Relaxed structures from a DFT study of these cases:
- HfCl4 adsorbed on a full inhibitor layer of (dimethylamino)dimethyl(octyl)silane (bound by SiMe2(nOct)(NMe2) + H* → SiC10H23* + C2H7N; 2.8 per nm²) on amorphous SiO2 with 4.1 OH per nm²
- the reaction O-H* + HfCl4 → O-HfCl3* + HCl at a full inhibitor layer of (dimethylamino)dimethyl(octyl)silane (bound by SiMe2(nOct)(NMe2) + H* → SiC10H23* + C2H7N; 2.8 per nm²) on amorphous SiO2 with 4.1 OH per nm²
- the reaction O-[C10H23Si]* + HfCl4 → O-HfCl3* + [C10H23Si]Cl at a full inhibitor layer of (dimethylamino)dimethyl(octyl)silane (bound by SiMe2(nOct)(NMe2) + H* → SiC10H23* + C2H7N; 2.8 per nm²) on amorphous SiO2 with 4.1 OH per nm²
- HfCl4 adsorbed on a full inhibitor layer of (dimethylamino)dimethyl(octyl)silane (bound by SiMe2(nOct)(NMe2) + H* → SiC10H23* + C2H7N; 2.8 per nm²), less one molecule per cell, on amorphous SiO2 with 4.1 OH per nm²
- the reaction O-H* + HfCl4 → O-HfCl3* + HCl at a full inhibitor layer of (dimethylamino)dimethyl(octyl)silane (bound by SiMe2(nOct)(NMe2) + H* → SiC10H23* + C2H7N; 2.8 per nm²), less one molecule per cell, on amorphous SiO2 with 4.1 OH per nm²
- the reaction O-[C10H23Si]* + HfCl4 → O-HfCl3* + [C10H23Si]Cl at a full inhibitor layer of (dimethylamino)dimethyl(octyl)silane (bound by SiMe2(nOct)(NMe2) + H* → SiC10H23* + C2H7N; 2.8 per nm²), less one molecule per cell, on amorphous SiO2 with 4.1 OH per nm²

They can include metastable forms and reference structures, such as a clean host or a free molecule. Learned potentials proposed many of the starting structures, and made any amorphous part.

A slab (C40H100O60Si33), relaxed in r2SCAN+rVV10 with the first 34 atoms held:
233
Lattice="12.0481 0 0 -0.1842 12.0409 0 0 0 37.5" pbc="T T F"
H 6.495 8.504 6
H 1.397 2.37 6.221
H 5.891 4.253 6.189
H 11.44 11.547 6.236
O 0.269 11.591 6.618
O 0.771 2.226 6.933
O 8.161 3.645 7.092
H 10.633 4.226 7.212
Si 6.606 3.958 7.436
Si 6.571 8.685 7.449
Si 0.771 0.764 7.654
O 7.192 10.182 7.743
H 2.94 4.14 7.884
Si 9.444 3.98 8.027
O 5.941 2.668 8.148
O 7.549 7.546 8.092
O 5.076 8.57 8.086
O 2.237 0.405 8.21
O 6.488 5.182 8.481
O 9.145 0.083 8.704
O 11.695 0.874 8.784
O 9.067 5.368 8.81
O 3.884 10.753 8.875
O 9.703 2.679 8.951
Si 7.654 6.183 8.968
Si 7.948 10.878 9.001
Si 3.326 0.06 9.347
Si 10.2 1.178 9.301
Si 4.285 9.267 9.312
O 8.806 9.659 9.647
O 2.968 8.441 9.835
O 6.863 11.426 10.101
O 5.329 9.28 10.562
O 2.308 11.819 10.685
Si 3.01 4.294 9.33
O 3.033 5.891 9.447
O 4.476 1.16 9.662
Si 5.367 2.514 9.674
O 4.373 3.736 9.992
O 1.788 3.616 10.16
O 7.305 6.44 10.526
Si 2.863 7.016 10.561
O 6.519 2.632 10.834
O 10.309 1.079 10.909
Si 9.203 9.463 11.208
O 1.417 6.785 11.253
O 10.698 9.977 11.446
O 11.713 3.234 11.564
O 4.144 7.021 11.571
Si 1.278 3.314 11.672
O 8.999 7.954 11.723
Si 7.1 11.457 11.709
O 9.031 3.143 11.829
Si 4.96 8.4 11.908
Si 10.442 2.321 11.955
Si 7.653 7.079 11.962
Si 1.983 0.299 12.121
O 7.878 0.848 12.114
Si 7.583 2.432 12.05
O 8.201 10.362 12.088
O 1.962 1.931 12.213
O 0.292 11.836 12.303
O 6.402 7.99 12.508
O 1.647 4.579 12.65
Si 1.138 6.131 12.712
Si 11.425 10.594 12.746
O 5.844 11.193 12.699
O 3.939 9.238 12.841
O 7.94 5.984 13.106
O 11.653 6.229 13.235
O 0.299 9.37 13.267
O 2.699 11.613 13.261
O 10.732 1.785 13.447
O 7.118 2.787 13.577
O 1.926 7.154 13.718
O 10.361 11.202 13.817
Si 3.321 10.27 13.926
Si 1.138 8.467 14.317
Si 5.928 11.197 14.345
Si 10.294 0.633 14.498
Si 8.263 6.217 14.69
O 6.208 0.673 14.846
Si 11.228 6.56 14.794
O 9.684 6.992 14.813
H 7.164 9.359 14.817
O 8.756 0.984 14.868
Si 7.358 1.794 14.86
O 2.269 9.47 14.875
O 7.142 10.318 14.934
O 4.505 10.702 14.912
H 4.335 5.873 14.993
O 7.119 7.183 15.315
O 0.055 7.845 15.345
O 8.482 4.839 15.484
H 0.796 2.598 15.55
H 2.224 3.644 15.62
H 5.396 4.595 15.599
O 11.577 5.291 15.685
O 11.167 0.694 15.848
H 7.805 4.208 15.772
C 4.871 5.512 15.878
H 10.428 9.553 16.101
O 7.145 2.616 16.245
C 1.398 3.231 16.206
H 4.26 8.593 16.183
Si 6.004 6.849 16.516
H 9.003 10.483 16.543
H 4.118 5.247 16.625
H 1.456 11.684 16.577
H 4.271 1.659 16.933
Si 0.338 4.576 16.93
C 5.033 8.369 16.915
C 10.015 10.221 16.859
H 1.826 2.587 16.98
H 5.67 9.251 17.012
H 0.898 10.103 17.056
H 2.134 6.246 17.16
Si 11.108 11.698 17.153
C 0.849 11.164 17.328
H 6.099 11.621 17.368
H 10.477 3.157 17.527
H 8.784 7.439 17.53
H 7.814 12.002 17.518
Si 6.579 2.012 17.727
H 4.43 3.253 17.686
C 4.732 2.207 17.759
H 7.453 5.374 17.834
H 9.934 9.65 17.787
C 7.005 0.207 17.895
C 1.393 5.823 17.851
H 4.535 8.219 17.876
C 11.053 3.928 18.043
C 6.99 6.346 18.016
H 3.467 10.905 17.983
H 0.78 6.67 18.185
H 10.372 4.749 18.282
C 8.094 7.344 18.378
H 9.791 1.086 18.524
H 7.674 8.347 18.531
H 8.356 3.408 18.584
C 10.723 0.544 18.693
H 4.328 1.806 18.695
H 2.559 4.224 18.742
H 2.644 9.534 18.689
C 1.49 11.34 18.71
C 2.822 10.61 18.821
H 1.821 0.366 18.92
H 6.309 6.209 18.865
H 10.736 7.788 18.939
C 7.434 3.029 19.043
H 11.43 3.512 18.978
C 2.097 5.172 19.049
H 3.917 6.311 18.953
H 6.792 11.971 18.953
H 11.462 1.258 19.06
H 6.829 3.918 19.247
H 5.416 10.168 19.304
H 9.185 5.879 19.508
H 0.818 10.971 19.496
H 10.359 11.854 19.488
C 8.887 6.929 19.612
C 3.172 6.031 19.707
H 1.351 4.902 19.807
C 10.124 7.78 19.851
H 9.826 8.823 20.023
H 2.729 6.971 20.059
C 3.56 10.846 20.133
H 8.299 1.411 20.218
C 4.847 10.036 20.231
H 3.797 11.914 20.226
H 0.697 8.3 20.318
H 4.603 8.967 20.278
C 7.804 2.374 20.381
H 7.582 9.927 20.421
H 9.589 3.533 20.516
H 4.347 4.406 20.477
H 8.237 6.963 20.496
H 11.317 6.276 20.82
C 3.864 5.316 20.86
H 5.656 6.51 20.868
H 6.902 2.159 20.967
C 10.979 7.303 21.017
H 2.902 10.608 20.979
C 8.747 3.277 21.171
C 0.141 8.197 21.259
H 6.896 8.598 21.33
H 8.246 4.229 21.391
C 7.079 9.678 21.364
C 5.74 10.403 21.408
H 5.915 11.488 21.408
H 11.844 9.207 21.518
H 3.111 4.973 21.582
C 4.9 6.164 21.585
H 10.358 7.25 21.919
H 4.421 7.071 21.976
H 1.445 6.695 22.075
H 9.717 1.686 22.244
H 11.184 3.688 22.313
H 6.012 4.484 22.342
C 1.084 7.694 22.349
H 1.969 8.338 22.382
H 5.228 10.179 22.353
C 9.303 2.68 22.455
H 8.946 9.474 22.459
C 7.995 10.007 22.534
H 8.215 11.078 22.572
C 5.59 5.424 22.723
H 7.474 6.457 22.655
C 10.394 3.558 23.061
H 8.497 2.527 23.184
H 1.018 4.587 23.177
H 9.991 4.562 23.252
C 6.695 6.231 23.393
H 4.842 5.137 23.473
H 7.534 9.731 23.485
H 6.294 7.199 23.715
C 0.443 7.64 23.731
H 1.683 3.09 23.833
H 11.665 6.927 23.761
H 0.046 8.619 24.015
H 11.401 2.002 24.149
C 1.251 4.058 24.103
C 10.984 2.997 24.349
H 7.713 4.535 24.278
H 1.163 7.335 24.492
H 2.023 4.633 24.62
C 7.311 5.505 24.582
C 0.014 3.879 24.977
H 8.124 6.078 25.031
H 10.175 2.849 25.073
H 11.633 4.861 25.208
H 6.561 5.322 25.356
H 0.311 3.444 25.937

A slab (C40H100O60Si33), relaxed in r2SCAN+rVV10 with the first 34 atoms held:
233
Lattice="12.0481 0 0 -0.1842 12.0409 0 0 0 37.5" pbc="T T F"
H 6.495 8.504 6
H 1.397 2.37 6.221
H 5.891 4.253 6.189
H 11.44 11.547 6.236
O 0.269 11.591 6.618
O 0.771 2.226 6.933
O 8.161 3.645 7.092
H 10.633 4.226 7.212
Si 6.606 3.958 7.436
Si 6.571 8.685 7.449
Si 0.771 0.764 7.654
O 7.192 10.182 7.744
H 2.94 4.14 7.884
Si 9.444 3.98 8.027
O 5.941 2.668 8.148
O 7.549 7.546 8.092
O 5.076 8.57 8.086
O 2.237 0.405 8.21
O 6.488 5.182 8.481
O 9.145 0.083 8.704
O 11.695 0.874 8.784
O 9.067 5.368 8.81
O 3.884 10.753 8.875
O 9.703 2.679 8.951
Si 7.654 6.183 8.968
Si 7.948 10.878 9.001
Si 3.326 0.06 9.347
Si 10.2 1.178 9.301
Si 4.285 9.267 9.312
O 8.806 9.659 9.647
O 2.968 8.441 9.835
O 6.863 11.426 10.101
O 5.329 9.28 10.562
O 2.308 11.819 10.685
Si 3.011 4.293 9.331
O 3.039 5.891 9.444
O 4.478 1.159 9.662
Si 5.367 2.514 9.672
O 4.375 3.735 9.993
O 1.793 3.613 10.163
O 7.309 6.441 10.524
Si 2.865 7.014 10.559
O 6.53 2.636 10.818
O 10.313 1.078 10.91
O 1.415 6.78 11.241
Si 9.191 9.463 11.212
O 10.682 9.986 11.46
O 11.723 3.224 11.57
O 4.143 7.022 11.572
Si 1.288 3.309 11.676
O 8.994 7.958 11.733
Si 7.089 11.478 11.703
O 9.044 3.148 11.824
Si 4.967 8.395 11.912
Si 10.449 2.317 11.96
Si 7.591 2.447 12.035
Si 7.655 7.066 11.967
Si 1.987 0.292 12.127
O 7.889 0.861 12.1
O 8.173 10.357 12.103
O 1.972 1.925 12.218
O 0.29 11.837 12.312
O 6.408 7.98 12.506
O 1.652 4.579 12.65
Si 1.135 6.129 12.702
O 5.82 11.247 12.678
Si 11.418 10.601 12.757
O 3.958 9.237 12.853
O 7.95 5.954 13.086
O 11.648 6.229 13.216
O 0.285 9.382 13.294
O 2.696 11.595 13.264
O 10.731 1.782 13.456
O 7.106 2.817 13.549
O 1.925 7.159 13.7
O 10.334 11.207 13.814
Si 3.333 10.262 13.939
H 7.74 9.985 14.231
Si 1.137 8.459 14.321
Si 5.908 11.266 14.325
Si 10.26 0.638 14.502
Si 8.276 6.138 14.68
O 6.14 0.752 14.822
O 8.712 0.986 14.819
Si 7.333 1.832 14.838
Si 11.208 6.548 14.775
O 9.664 6.988 14.79
O 2.278 9.454 14.882
O 7.138 10.379 14.871
O 4.516 10.72 14.919
H 4.219 5.923 15.06
O 0.055 7.816 15.336
O 8.598 4.736 15.394
O 7.085 6.981 15.351
H 0.816 2.536 15.622
H 2.14 3.715 15.642
O 11.535 5.265 15.649
H 5.162 4.567 15.691
H 7.936 4.154 15.797
O 11.081 0.675 15.882
H 10.541 9.575 15.894
C 4.715 5.529 15.953
O 7.182 2.642 16.238
C 1.359 3.246 16.249
H 4.338 8.618 16.271
H 1.392 11.052 16.443
Si 5.97 6.767 16.558
H 3.938 5.346 16.701
C 10.245 10.065 16.819
H 9.164 10.229 16.776
Si 0.203 4.53 16.936
H 1.854 2.681 17.042
C 5.143 8.374 16.962
H 5.851 9.204 16.958
H 7.572 11.898 17.02
H 4.281 1.959 17.054
H 1.799 6.369 17.238
Si 11.149 11.655 17.152
C 0.949 11.486 17.344
H 1.52 0.472 17.395
H 10.397 2.981 17.418
H 5.872 11.632 17.405
H 8.753 7.276 17.624
H 10.434 9.362 17.634
C 6.953 0.14 17.702
Si 6.66 1.987 17.712
H 7.392 5.238 17.845
C 4.855 2.389 17.879
H 4.695 3.469 17.88
C 10.861 3.82 17.942
C 1.17 5.791 17.927
H 4.705 8.307 17.963
H 3.462 10.392 17.979
H 10.094 4.589 18.073
C 6.931 6.207 18.06
H 0.486 6.517 18.385
C 8.029 7.204 18.446
H 2.687 4.378 18.532
H 1.158 9.652 18.484
H 9.582 0.574 18.614
H 7.607 8.213 18.551
C 1.42 10.713 18.582
C 10.635 0.315 18.732
H 7.05 11.832 18.698
H 4.456 1.991 18.816
C 2.922 10.853 18.814
H 3.175 11.92 18.779
H 11.173 3.48 18.931
H 6.247 6.045 18.904
H 8.674 2.386 19.036
C 2.047 5.137 18.998
H 3.48 6.735 19.032
H 11.169 1.196 19.088
C 7.636 2.72 19.121
H 7.675 3.81 19.083
H 10.65 7.69 19.135
H 0.893 11.075 19.474
H 10.507 11.588 19.51
H 5.459 9.853 19.588
H 1.422 4.593 19.717
H 9.118 5.811 19.685
C 8.771 6.851 19.731
C 2.938 6.113 19.756
C 9.959 7.768 19.984
H 9.616 8.812 19.995
H 5.167 11.52 20.013
H 4.586 4.771 20.052
C 3.424 10.286 20.14
H 3.181 9.218 20.215
H 2.318 6.803 20.342
C 4.927 10.491 20.305
H 6.718 1.241 20.442
C 7.065 2.282 20.477
H 0.498 8.319 20.531
H 8.075 6.9 20.578
H 6.177 2.88 20.713
C 3.939 5.414 20.664
H 5.252 7.117 20.8
H 2.893 10.779 20.965
H 7.396 9.463 21.126
H 7.352 11.21 21.226
H 3.409 4.739 21.348
H 11.05 6.427 21.265
C 10.72 7.475 21.269
H 8.917 1.724 21.402
C -0.115 8.384 21.438
H 6.576 5.156 21.525
C 4.805 6.37 21.472
H 11.597 9.428 21.497
C 8.078 2.401 21.609
H 8.501 3.414 21.614
C 5.484 10.251 21.704
C 7.01 10.296 21.729
H 10.041 7.58 22.122
H 5.143 9.282 22.089
C 5.912 5.661 22.24
H 4.171 6.934 22.169
H 5.083 11.009 22.39
H 7.115 7.417 22.504
H 1.092 7.025 22.587
H 1.656 8.684 22.613
C 0.753 8.066 22.653
H 6.944 1.131 22.92
H 5.476 4.868 22.86
C 7.487 2.084 22.974
H 8.591 5.471 23.05
C 6.738 6.59 23.117
C 7.605 10.241 23.13
H 8.697 10.219 23.101
H 6.737 2.843 23.227
H 7.268 9.354 23.67
H 7.306 11.113 23.716
C 7.905 5.886 23.794
H 9.234 1.198 23.856
H 6.087 7.048 23.872
C 0.045 8.291 23.983
C 8.529 2.009 24.08
H 9.12 2.933 24.086
H 11.229 7.633 24.096
H 11.736 9.322 24.063
H 7.558 5.059 24.419
H 8.476 6.567 24.429
H 0.712 8.104 24.826
H 7.306 0.883 25.447
C 7.927 1.788 25.461
H 7.247 2.616 25.698
H 9.647 0.835 26.322
C 8.972 1.663 26.562
H 9.591 2.567 26.573
C 8.357 1.443 27.938
H 7.752 0.534 27.953
H 7.706 2.276 28.213
H 9.121 1.348 28.711

A slab (C40Cl4H100HfO60Si33), relaxed in r2SCAN+rVV10 with the first 34 atoms held:
238
Lattice="12.0481 0 0 -0.1842 12.0409 0 0 0 35" pbc="T T F"
H 6.495 8.504 6
H 1.397 2.37 6.221
H 5.891 4.253 6.189
H 11.44 11.547 6.236
O 0.269 11.591 6.618
O 0.771 2.226 6.933
O 8.161 3.645 7.092
H 10.633 4.226 7.212
Si 6.606 3.958 7.436
Si 6.571 8.685 7.449
Si 0.771 0.764 7.654
O 7.192 10.182 7.743
H 2.94 4.14 7.884
Si 9.444 3.98 8.027
O 5.941 2.668 8.147
O 7.549 7.546 8.092
O 5.076 8.57 8.086
O 2.237 0.405 8.21
O 6.488 5.182 8.481
O 9.145 0.083 8.704
O 11.695 0.874 8.784
O 9.067 5.368 8.81
O 3.884 10.753 8.875
O 9.703 2.679 8.951
Si 7.654 6.183 8.968
Si 7.948 10.878 9.001
Si 3.326 0.06 9.346
Si 10.2 1.178 9.301
Si 4.285 9.267 9.312
O 8.806 9.659 9.647
O 2.968 8.441 9.835
O 6.863 11.426 10.101
O 5.329 9.28 10.562
O 2.308 11.819 10.685
Si 3.048 4.305 9.32
O 3.106 5.9 9.454
O 4.481 1.152 9.657
Si 5.38 2.498 9.681
O 4.395 3.727 10
O 1.799 3.638 10.103
O 7.285 6.402 10.539
Si 2.856 7.019 10.559
O 10.303 1.126 10.91
O 6.517 2.573 10.859
O 1.381 6.77 11.183
Si 9.183 9.417 11.194
O 11.689 3.339 11.427
O 10.638 9.992 11.48
Si 1.257 3.359 11.604
O 4.091 7.062 11.624
O 8.965 7.903 11.684
Si 7.074 11.423 11.719
Si 10.458 2.405 11.914
O 8.991 3.138 11.878
Si 4.924 8.441 11.931
Si 7.607 7.05 11.984
Si 1.922 0.343 12.074
O 7.908 0.786 12.122
Si 7.569 2.365 12.091
O 8.166 10.298 12.103
O 1.909 1.968 12.153
O 0.225 11.89 12.152
O 6.361 7.97 12.517
O 1.687 4.596 12.59
Si 1.125 6.129 12.655
Si 11.376 10.704 12.729
O 5.856 11.088 12.724
O 3.903 9.314 12.845
O 7.863 5.983 13.173
O 11.65 6.091 13.208
O 0.221 9.483 13.293
O 2.557 11.652 13.255
O 10.902 1.965 13.393
O 7.057 2.641 13.613
O 1.85 7.229 13.625
H 8.66 9.844 13.786
O 10.365 11.444 13.774
H 5.355 5.163 13.86
Si 3.22 10.336 13.923
Si 1.041 8.504 14.283
Si 5.895 11.009 14.383
Si 10.511 0.872 14.522
Cl 9.34 8.96 14.468
H 4.191 7.837 14.687
O 6.674 0.359 14.843
Si 8.231 5.923 14.761
Si 11.326 6.344 14.802
Si 7.47 1.736 14.933
H 3.989 4.944 14.935
C 5.085 4.972 14.902
O 9.741 6.409 14.942
O 2.176 9.504 14.857
O 4.367 10.901 14.882
O 9.04 1.357 15.004
O 6.686 9.778 15.03
H 5.445 3.982 15.172
O -0.048 7.78 15.238
O 8.22 4.463 15.396
O 7.18 6.925 15.612
O 11.598 0.854 15.698
O 11.96 5.194 15.696
C 4.361 7.7 15.751
H 7.532 4.023 15.919
Si 5.58 6.357 16.041
H 11.219 9.978 16.147
H 3.421 7.324 16.17
H 4.558 8.66 16.22
O 6.916 2.43 16.301
H 1.203 2.846 16.474
Hf 7.717 9.007 16.553
H 2.423 1.178 16.696
H 2.475 4.038 16.719
H 2.322 11.472 16.762
H 4.716 0.146 16.979
C 11.759 10.312 17.031
Cl 8.712 11.082 17.029
Si 0.17 0.11 17.068
H 0.669 9.79 17.061
H 6.136 11.47 17.131
C 2.031 0.305 17.221
C 1.571 3.609 17.161
Si 0.277 4.923 17.298
H 1.68 6.927 17.359
C 5.627 0.129 17.575
H 10.339 3.506 17.621
Cl 9.509 7.835 17.648
Si 6.355 1.813 17.784
H 4.187 3.055 17.792
C 5.581 5.937 17.851
H 11.173 9.974 17.886
H 4.811 5.173 17.974
H 1.846 3.134 18.103
C 10.763 4.371 18.137
H 10.024 5.176 18.108
C 1.017 6.446 18.09
H 7.193 4.524 18.203
H 7.701 6.186 18.199
H 10.337 1.087 18.337
H 0.243 7.189 18.313
H 5.181 6.818 18.358
Cl 6.289 9.043 18.411
C 11.396 0.927 18.527
C 4.973 2.817 18.509
C 6.894 5.528 18.524
H 8.398 0.914 18.646
H 5.193 11.781 18.566
C 2.425 0.374 18.708
H 3.477 0.63 18.778
H 11.839 1.897 18.753
H 8.422 2.643 18.88
C 7.784 1.758 18.965
H 5.29 3.715 19.021
H 2.577 5.346 19.111
H 1.885 1.191 19.2
H 10.922 4.102 19.184
H 3.171 7.764 19.206
H 2.715 10.363 19.152
H 4.522 2.174 19.268
H 1.016 10.734 19.348
H 11.481 0.303 19.421
C 1.82 6.104 19.35
C 2.022 11.135 19.512
H 8.697 11.376 19.891
C 6.834 5.577 20.048
C 2.527 7.304 19.968
H 1.165 5.644 20.101
H 1.789 8.069 20.238
H 8.452 4.18 20.275
H 10.026 9.366 20.253
C 7.353 1.544 20.422
H 6.01 4.95 20.413
H 6.588 6.601 20.356
H 6.485 0.875 20.473
H 8.925 5.847 20.499
H 11.391 7.236 20.568
C 8.128 5.128 20.718
H 7.019 2.496 20.847
H 4.869 8.427 20.837
H 3.979 0.79 20.934
H 4.014 6.086 20.925
H 4.365 11.171 20.997
C 2.22 11.354 21.01
C 8.509 11.505 20.963
H 9.396 1.491 21.105
C 3.37 6.937 21.182
H 7.587 10.946 21.17
C 8.465 0.936 21.277
C 9.915 9.436 21.343
H 1.65 0.027 21.369
C 3.606 11.856 21.399
H 2.023 10.417 21.543
H 10.576 11.47 21.55
H 9.031 8.831 21.589
C 11.325 7.367 21.652
C 4.242 8.085 21.67
H -0.021 9.406 21.713
C 9.664 10.885 21.732
H 3.608 8.939 21.937
H 2.719 6.588 21.994
H 10.471 6.782 21.997
C 11.141 8.832 22.01
H 0.178 6.941 22.099
C 7.977 4.937 22.223
H 8.225 1.049 22.341
H 9.475 3.403 22.266
H 6.681 9.112 22.277
H 7.078 4.331 22.411
H 5.703 6.825 22.622
H 7.787 5.906 22.696
H 9.474 10.952 22.811
H 5.939 11.901 22.805
H 5.486 1.487 22.874
C 9.167 4.25 22.886
H 10.024 4.932 22.916
C 5.14 7.738 22.85
C 3.796 11.993 22.903
H 11.058 8.942 23.098
C 6.109 8.867 23.18
C 5.358 0.479 23.286
H 3.208 0.616 23.312
H 5.533 9.766 23.423
H 3.633 11.017 23.38
H 4.528 7.506 23.73
H 7.72 7.716 24.07
H 8.07 3.002 24.246
C 8.871 3.749 24.298
C 7.067 8.555 24.32
H 7.704 9.412 24.551
H 9.752 3.227 24.683
C 5.592 0.501 24.79
H 6.583 0.884 25.038
H 7.532 5.326 24.975
H 6.525 8.288 25.231
H 5.325 11.536 25.212
H 4.855 1.131 25.293
C 8.472 4.855 25.267
H 9.236 5.637 25.302
H 8.345 4.467 26.28

A slab (C40Cl3H99HfO60Si33), relaxed in r2SCAN+rVV10 with the first 34 atoms held:
236
Lattice="12.0481 0 0 -0.1842 12.0409 0 0 0 35" pbc="T T F"
H 6.495 8.504 6
H 1.397 2.37 6.221
H 5.891 4.253 6.189
H 11.44 11.547 6.236
O 0.269 11.591 6.618
O 0.771 2.226 6.933
O 8.161 3.645 7.092
H 10.633 4.226 7.212
Si 6.606 3.958 7.436
Si 6.571 8.685 7.449
Si 0.771 0.764 7.654
O 7.192 10.182 7.743
H 2.94 4.14 7.884
Si 9.444 3.98 8.027
O 5.941 2.668 8.147
O 7.549 7.546 8.092
O 5.076 8.57 8.086
O 2.237 0.405 8.21
O 6.488 5.182 8.481
O 9.145 0.083 8.704
O 11.695 0.874 8.784
O 9.067 5.368 8.81
O 3.884 10.753 8.875
O 9.703 2.679 8.951
Si 7.654 6.183 8.968
Si 7.948 10.878 9.001
Si 3.326 0.06 9.346
Si 10.2 1.178 9.301
Si 4.285 9.267 9.312
O 8.806 9.659 9.647
O 2.968 8.441 9.835
O 6.863 11.426 10.101
O 5.329 9.28 10.562
O 2.308 11.819 10.685
Si 3.036 4.309 9.327
O 3.074 5.905 9.465
O 4.479 1.158 9.661
Si 5.379 2.505 9.682
O 4.391 3.735 9.996
O 1.799 3.655 10.14
O 7.285 6.437 10.529
Si 2.85 7.025 10.575
O 10.304 1.089 10.905
O 6.521 2.602 10.86
O 1.392 6.791 11.241
Si 9.195 9.435 11.206
O 10.678 9.976 11.436
O 11.69 3.299 11.457
Si 1.252 3.356 11.635
O 4.101 7.057 11.621
O 8.965 7.928 11.738
Si 7.11 11.422 11.712
Si 10.466 2.351 11.922
O 9.025 3.127 11.86
Si 4.921 8.446 11.923
Si 7.592 7.086 11.972
Si 1.96 0.341 12.096
O 7.894 0.806 12.122
Si 7.589 2.387 12.079
O 8.214 10.336 12.099
O 1.928 1.97 12.173
O 0.27 11.868 12.226
O 6.354 8.003 12.522
O 1.613 4.601 12.643
Si 1.099 6.151 12.706
Si 11.42 10.634 12.707
O 5.885 11.081 12.711
O 3.883 9.312 12.818
O 7.772 5.981 13.146
O 11.61 6.216 13.226
O 0.325 9.413 13.166
O 2.667 11.698 13.265
O 10.9 1.831 13.375
O 7.142 2.692 13.62
O 1.874 7.191 13.709
O 10.407 11.259 13.825
H 5.249 5.24 13.941
Si 3.289 10.353 13.921
Si 1.103 8.533 14.269
Si 6.003 11.003 14.355
Si 10.531 0.727 14.503
Si 8.232 6.123 14.697
O 9.575 7.025 14.676
H 4.149 7.818 14.697
O 6.616 0.417 14.831
Si 11.149 6.628 14.754
O 2.205 9.561 14.849
Si 7.525 1.725 14.901
O 6.942 9.834 14.943
O 4.492 10.781 14.889
O 9.059 1.232 14.967
C 5.165 4.977 14.999
H 5.72 4.059 15.172
H 4.108 4.759 15.184
O -0.049 7.939 15.235
O 8.521 4.725 15.407
O 7.147 7.031 15.602
O 11.623 0.77 15.675
O 11.439 5.425 15.746
H 7.885 4.136 15.844
C 4.331 7.716 15.763
Si 5.582 6.418 16.087
H 0.867 2.948 16.216
H 2.132 4.175 16.235
H 3.397 7.358 16.209
H 4.537 8.692 16.196
O 7.096 2.511 16.263
H 11.352 9.924 16.296
Hf 7.816 9.031 16.519
H 2.416 1.312 16.673
H 2.412 11.608 16.73
C 1.318 3.736 16.821
H 4.85 0.2 16.925
Cl 8.887 11.058 16.994
Si 0.232 0.131 17.076
H 6.288 11.58 17.15
C 2.083 0.415 17.2
Si 0.058 5.041 17.216
H 1.58 6.957 17.208
H 0.821 9.836 17.186
C -0.156 10.323 17.15
C 5.744 0.234 17.546
H 4.33 3.264 17.523
Cl 9.593 7.825 17.574
Si 6.44 1.935 17.722
H 1.756 3.283 17.712
H 10.219 3.588 17.784
C 5.609 6.092 17.916
C 0.927 6.512 17.97
H 11.332 10.013 18.034
H 4.803 5.375 18.085
H 7.224 4.672 18.233
H 0.206 7.296 18.222
H 10.387 1.149 18.3
C 5.012 2.96 18.32
C 10.713 4.428 18.278
H 7.714 6.336 18.321
Cl 6.384 9.176 18.332
H 9.976 5.223 18.408
H 5.253 7.009 18.387
C 11.448 1.01 18.494
H 5.293 11.92 18.546
H 8.449 1.046 18.621
C 6.906 5.656 18.597
C 2.491 0.505 18.681
H 3.554 0.721 18.737
H 11.883 1.995 18.66
H 8.462 2.768 18.901
H 5.307 3.823 18.9
H 2.506 5.384 18.939
C 7.825 1.88 18.953
H 4.444 2.317 18.995
H 3.135 7.789 19.036
H 1.986 1.359 19.15
C 1.762 6.148 19.201
H 2.723 10.497 19.198
H 11.036 4.1 19.268
H 11.544 0.442 19.422
H 1.038 10.924 19.39
C 2.055 11.302 19.532
C 2.485 7.346 19.803
H 8.689 11.472 19.858
H 1.125 5.691 19.968
C 6.802 5.634 20.118
H 1.753 8.123 20.057
H 9.951 9.42 20.195
H 6.524 0.948 20.43
C 7.381 1.633 20.4
H 8.462 4.285 20.354
H 5.989 4.965 20.429
H 6.51 6.634 20.46
H 11.31 7.256 20.481
H 8.865 5.959 20.649
H 4.866 8.431 20.672
H 7.025 2.572 20.836
C 8.088 5.205 20.816
H 3.952 6.133 20.8
H 4.057 0.966 20.931
C 8.544 11.602 20.937
C 3.317 6.997 21.03
H 4.404 11.334 20.985
C 2.263 11.566 21.022
H 9.425 1.593 21.08
H 7.636 11.036 21.183
C 8.498 1.032 21.255
C 9.944 9.524 21.288
H 1.717 0.273 21.357
H 0.035 9.473 21.432
H 10.641 11.555 21.41
C 3.664 12.036 21.396
C 4.196 8.149 21.494
C 11.355 7.446 21.558
H 9.086 8.933 21.638
H 2.038 10.654 21.586
H 3.574 9.031 21.686
C 9.735 10.986 21.656
H 2.656 6.678 21.845
H 0.244 7.031 21.934
C 11.228 8.932 21.853
H 10.535 6.893 22.02
H 6.705 9.035 22.119
H 8.262 1.143 22.32
C 7.895 4.963 22.308
H 9.491 3.533 22.375
H 7.038 4.289 22.448
H 5.539 6.881 22.602
C 5.032 7.844 22.731
H 9.606 11.08 22.742
H 7.618 5.903 22.795
H 6.007 12.035 22.78
C 4.051 0.116 22.9
H 5.581 1.628 22.905
H 11.264 9.1 22.936
C 9.11 4.351 22.996
C 6.064 8.932 23.003
H 9.917 5.091 23.055
H 5.547 9.89 23.11
C 5.439 0.61 23.287
H 3.294 0.79 23.319
H 3.686 11.179 23.366
H 4.377 7.728 23.603
H 7.518 7.768 24.12
C 6.926 8.679 24.231
H 8.06 3.022 24.316
C 8.813 3.816 24.394
H 7.62 9.504 24.408
C 5.684 0.578 24.788
H 9.715 3.343 24.796
H 6.685 0.934 25.041
H 7.364 5.302 25.056
H 6.311 8.562 25.128
H 5.404 11.601 25.176
H 4.963 1.203 25.319
C 8.324 4.883 25.366
H 9.038 5.708 25.431
H 8.194 4.475 26.37
